compound  case  functional  remark  standard Gibbs energy change at 25 °C [kJ/mol]
aqueous conversion of [Zn(C2H3O2)(OH)(H2O)3] (trigonal bipyramidal, singlet, ligand bound by 1 carboxyl O) to [Zn(C2H3O2)(OH)(H2O)2] (tetrahedral, singlet, ligand bound by 1 carboxyl O)  balanced by liquid water; ligand, in any protonation state: acetate  LC-ωPBE-D3(BJ)/SMD//B3LYP-D4 with no outer waters  not checked against measurements  -13.6
aqueous conversion of [Zn(C3H4N2)(OH)(H2O)3]⁺ (trigonal bipyramidal, singlet, ligand bound by 1 ring N, protonated at ring N) to [Zn(C3H4N2)(OH)(H2O)2]⁺ (tetrahedral, singlet, ligand bound by 1 ring N, protonated at ring N)  balanced by liquid water; ligand, in any protonation state: pyrazole  ωB97M-V/SMD//B3LYP-D4 with no outer waters  not checked against measurements  0.4
aqueous conversion of [Ce(C5H7O2)(OH)(H2O)5]⁺ (dodecahedral, doublet, ligand bound by 2 carbonyl O) to [Ce(C5H7O2)(OH)(H2O)4]⁺ (pentagonal bipyramidal, doublet, ligand bound by 2 carbonyl O)  balanced by liquid water; ligand, in any protonation state: acetylacetonate  LC-ωPBE-D3(BJ)/SMD//B3LYP-D4 with no outer waters  not checked against measurements  -8.9
aqueous conversion of [Fe(NH3)(OH)(H2O)3]⁺ (trigonal bipyramidal, quintet) to [Fe(NH3)(OH)(H2O)2]⁺ (tetrahedral, quintet)  balanced by liquid water  ωB97M-V/SMD//B3LYP-D4 with no outer waters  not checked against measurements  10.7
aqueous conversion of [Cu(C2H4N4)(OH)(H2O)3]⁺ (square pyramidal, doublet, ligand bound by 1 ring N, protonated at ring N) to [Cu(C2H4N4)(OH)(H2O)2]⁺ (square planar, doublet, ligand bound by 1 ring N, protonated at ring N)  balanced by liquid water; ligand, in any protonation state: 3-amino-1,2,4-triazole  PBE0-D3(BJ)/SMD//B3LYP-D4 with no outer waters  not checked against measurements  -0.3
aqueous conversion of [TeO2(OH)]⁻ (trigonal pyramidal, singlet) to [TeO(OH)3]⁻ (seesaw, singlet)  balanced by liquid water  r²SCAN-D4/SMD//B3LYP-D4 with no outer waters  not checked against measurements  8.7
aqueous conversion of [Ru(NH3)(OH)4(H2O)] (octahedral, triplet) to [Ru(NH3)(OH)4] (trigonal bipyramidal, singlet)  balanced by liquid water  r²SCAN-D4/SMD//B3LYP-D4 with no outer waters  not checked against measurements  8.8
the aqueous conversion of [Fe(NH2OH)2(H2O)4]³⁺ (octahedral, sextet, ligand bound by 2 O on N, protonated at amine N ×2) to [Fe(NH2OH)2(H2O)5]³⁺ (capped octahedral, sextet, ligand bound by 2 O on N, protonated at amine N ×2)  balanced by liquid water; ligand, in any protonation state: hydroxylamine  r²SCAN-D4/SMD//B3LYP-D4 with no outer waters  not checked against measurements  31.0